{"formula": "auricupride (AuCu3)", "case": "(311) face, 5.6 Å film", "measured": "bulk AuCu3 (Pm-3m): band gap = 0 eV (a metal, no gap)", "xc": "DFT-HSE06", "calculated bandgap energy [eV]": 0.00}
{"formula": "potassium germyl", "sg": "P21/m, no. 11", "xc": "optB86b-vdW", "calculated bandgap energy [eV]": 2.43}
{"formula": "BaCuCrS3", "sg": "P21/m, no. 11", "xc": "DFT-HSE06", "calculated bandgap energy [eV]": 1.30}
{"formula": "HfNb5C4 (100) surface", "sg": "C2/m, no. 12", "case": "19.9 Å film", "xc": "DFT-HSE06", "calculated bandgap energy [eV]": 0.00}
{"formula": "Hf2Co3Ge", "sg": "P63/mmc", "case": "(10-10) surface, 12.9 Å film", "xc": "DFT-HSE06", "calculated bandgap energy [eV]": 0.00}
{"formula": "Cu2GeSeTe2 (100) surface", "sg": "Imm2, no. 44", "case": "8.5 Å film", "xc": "DFT (LDA)", "calculated bandgap energy [eV]": 0.00}
{"formula": "HfTi4MoN6 (100) surface", "sg": "C2/m, no. 12", "case": "13.6 Å film", "xc": "HSE03", "calculated bandgap energy [eV]": 0.00}
{"formula": "RbSiH3", "sg": "P21/m", "xc": "DFT-HSE06", "calculated bandgap energy [eV]": 2.87}
{"formula": "Ta3In", "case": "(110) thin film, about 7 Å thick", "xc": "DFT-HSE06", "calculated bandgap energy [eV]": 0.00}
{"formula": "HfZrTiTe6", "sg": "Cm, no. 8", "xc": "optPBE-vdW", "calculated bandgap energy [eV]": 0.00}
{"formula": "Cd3SnS2TeSe", "sg": "Pmm2, no. 25", "xc": "DFT-HSE06", "calculated bandgap energy [eV]": 0.00}
{"formula": "B-Ta2O5", "sg": "C2/c", "measured": "Ta2O5 (phase not stated): band gap = 4.0 eV (approximate)", "xc": "DFT-HSE06", "calculated bandgap energy [eV]": 4.66}